| Formula | Symmetry | System | Functional | Result |
|---|---|---|---|---|
| LaPt2Sr4 (511) surface | #15 | - | r²SCAN | WF 2.44 eV |
| AlGaSb2 | #160 | - | phonons at Γ and the response to a field (r²SCAN+rVV10) | ε_static as supplied to AMSET 13.7; effective polar optical phonon energy 32 meV |
| Cu3O11Ta3Ti | #9 | temperature: 300 | r²SCAN+U | phonon thermal conductivity κph in the direction where it is highest, from the Boltzmann equation with r2SCAN+U at 300 K 1.83 W/m·K; average lattice thermal conductivity of the isotopically pure crystal at 300 K (BTE, r2SCAN+U) 1.51 W/m·K; four-phonon contribution to the total scattering rate of heat-carrying phonons at 300 K (BTE, r2SCAN+U) 19.3 %; phonon mean free path at 50% cumulative lattice thermal conductivity at 300 K (BTE, r2SCAN+U) 2.4 nm; κL along a at 300 K (BTE, r2SCAN+U) 1.24 W/m·K; lattice contribution to the thermal conductivity along b at 300 K (Peierls–Boltzmann equation, r2SCAN with a Hubbard U correction) 1.46 W/m·K |
| hexagonal La2O3 | P-3m1 | carriers: electrons | full matrix elements in PBEsol, on HSE06's bands | mobility of electrons from a full-matrix-element calculation 14 cm2/V·s |
| AgBiO6Ti2 | #146 | - | Meep, on r²SCAN with the gap of HSE06 | WGP extinction ratio at 248 nm 22.4 dB; wire-grid polarizer transmittance at 248 nm 46 % |
| Zr3Nb13 | Pm-3m | - | r²SCAN | formation energy 0.07 eV atom⁻¹ |
| O4TaTi | #109 | - | r²SCAN+U, quasi-harmonic to first order | αV/3 (300 K, r2SCAN+U) 3.3 ×10⁻⁶ K⁻¹; linear expansion coefficient α averaged over 300–1000 K using r2SCAN with a Hubbard U correction 4.4 ×10⁻⁶ K⁻¹; mode-averaged Gruneisen parameter ⟨γ⟩ at T = 300 K calculated with r²SCAN+U 0.80; isochoric thermal pressure coefficient γV at 300 K from r2SCAN with a Hubbard U correction 2.19 MPa/K |
| pyrochlore yttrium digermanate (211) surface | - | - | r²SCAN | surface energy σ 1.81 J m-2 |
| pyrochlore bismuth pyrotitanate | - | - | DD-r²SCANH with spin-orbit coupling | Eg^dir − Eg (DD-r2SCANH) 0.00 eV |
| K3AgMo4O12 | Im-3m | - | r²SCAN | V/N 11.9 Å³ per atom |
| Bi4WMoO12 | P21 | - | r²SCAN | V/N 13.9 Å³ per atom |
| thorium tellurite | #14 | - | r²SCAN+rVV10 | formation energy -2.18 eV atom⁻¹ |